DFT results

PbSc₂ZrO₆ (space group P4/mmm, #123); PBE0; calculated direct gap Eg,dir 2.706 eV
Cd₂SSe (space group Pmn2₁, #31), +2.4% shear strain between [100] and [010]; PBEsol; calculated direct gap Eg,dir 0.603 eV
AlBN2 (space group Pmm2); r2SCAN+D3(BJ); calculated direct gap Eg,dir 2.926 eV
lithium orthotitanate (Li₄TiO₄) (space group Cmcm, #63), +2.25% shear strain between [001] and [010]; PBEsol; calculated direct gap Eg,dir 4.672 eV
wurtzite CdSe (space group P63mc); HSE03; calculated direct gap Eg,dir 1.316 eV; vs expt.: band gap = 1.8 eV (0 K)
strontium metaantimonate (SrSb₂O₆) (space group P-31m, #162), on the lattice of SrBi2O6; PBEsol; calculated direct gap Eg,dir 2.272 eV
SnSi₄C₅ (space group P3m1, #156); PBE; calculated direct gap Eg,dir 2.424 eV
In₂GeSiO₇ (space group Cm, #8), -1.5% biaxial strain in the (001) plane; GW (G0W0 from PBE); calculated direct gap Eg,dir 4.517 eV